DFT-PBEsol run on AgAuSn (F-43m), neutral native tin interstitial, 24-atom supercell, referenced to the pure elements finished: defect formation enthalpy ΔH_f = 0.91 eV
r²SCAN+rVV10 run on zinc telluride (R-3m), neutral missing zinc atom, 28-atom host supercell, Te-rich regime finished: defect formation enthalpy ΔH_f = 1.04 eV
LAK run on Ca3MgO4 (Pmmm), neutral missing magnesium atom, 32-atom supercell, referenced to the pure elements (remark: doubtful: it includes the strain energy of another functional's geometry) finished: defect formation enthalpy ΔH_f = 7.60 eV
rVV10 run on Bi3Te2Se (P-3m1), neutral missing tellurium atom (site 2 of 2), 36-atom supercell, referenced to the pure elements finished: defect formation enthalpy ΔH_f = 1.71 eV
DFT-PBEsol run on MgZr2In (I4/mmm), neutral nitrogen interstitial, 32-atom supercell, referenced to the pure elements finished: defect formation enthalpy ΔH_f = -2.60 eV
hybrid DFT (HSE06) run on Ba2As (Pnma), neutral missing barium atom (9-fold site), 24-atom host supercell, As-rich regime (remark: doubtful: it includes the strain energy of another functional's geometry) finished: defect formation enthalpy ΔH_f = -1.18 eV
hybrid DFT (HSE06) run on GeSi4C4Sn (Cm), neutral C-on-Si antisite (4-fold site), 30-atom cell, from the pure elements (remark: doubtful: it includes the strain energy of another functional's geometry) finished: defect formation enthalpy ΔH_f = 4.24 eV
DFT (r2SCAN) run on ordered InP0.4As0.2Sb0.4 (Cm), neutral hydrogen interstitial, 30-atom supercell, referenced to the pure elements finished: defect formation enthalpy ΔH_f = 1.40 eV
SevenNet-l3i5 (machine-learned potential) run on HfZr2N (Immm), neutral oxygen interstitial, 36-atom supercell, referenced to the pure elements finished: defect formation enthalpy ΔH_f = -4.45 eV
MS1 run on ordered W0.75Mo0.25S1.25Te0.75 (P3m1), neutral missing tellurium atom (site 1 of 3), 36-atom supercell, referenced to the pure elements (remark: doubtful: it includes the strain energy of another functional's geometry) finished: defect formation enthalpy ΔH_f = 1.84 eV
BEEF-vdW run on ordered WVS3.5Se0.5 (Cm), neutral missing vanadium atom (site 1 of 2), 24-atom supercell, referenced to the pure elements (remark: doubtful: it includes the strain energy of another functional's geometry) finished: defect formation enthalpy ΔH_f = 4.53 eV
DFT-PBEsol run on FrMnO6At (P312), neutral native francium interstitial, 27-atom supercell, referenced to the pure elements (remark: not the ground state) finished: defect formation enthalpy ΔH_f = -2.23 eV
r²SCAN+rVV10 run on RbTlClBr (P4/mmm), neutral native rubidium interstitial, 32-atom supercell, referenced to the pure elements finished: defect formation enthalpy ΔH_f = 0.38 eV
DFT-PBEsol run on Ru2BiO6 (P-31m), neutral Bi interstitial, 27-atom cell, from the pure elements finished: defect formation enthalpy ΔH_f = 1.60 eV
DFT (r2SCAN) run on Ga4NPAs2 (Amm2), neutral arsenic-on-gallium antisite defect (next to 2 As and 2 P), 32-atom supercell, referenced to the pure elements finished: defect formation enthalpy ΔH_f = 1.60 eV
r²SCAN+D3(BJ) run on ordered Hf0.5Zr0.5S2 (C2/c), neutral native sulfur interstitial, 36-atom supercell, referenced to the pure elements finished: defect formation enthalpy ΔH_f = 1.22 eV